DFT results

Calculations on the Si-vacancy pair (SiAl–VAl) in wurtzite aluminum nitride (charge +1, spin 3/2, about C1 symmetry, nucleus: Al with 4 N at 1.86 to 1.92 Å, 4.6 Å from the atom with the most spin) with r2SCAN on HSE06 geometries (remark: the ground state is unsure) yield a ²⁷Al quadrupolar coupling constant of -4.67 MHz and a net unpaired spin inside the atomic Voronoi polyhedron of -0.004 electrons.

Calculations on Ta on Al's site in alpha-Al2O3 (space group R-3c) (charge +1, spin 1/2, about C1 symmetry, nucleus: Al with 6 O at 1.84 to 1.98 Å, 3.29 Å from the atom with the most spin) with PBEsol on HSE06 geometries yield a ²⁷Al quadrupolar coupling constant of 2.29 MHz and a net unpaired spin inside the atomic Voronoi polyhedron of 0.006 electrons.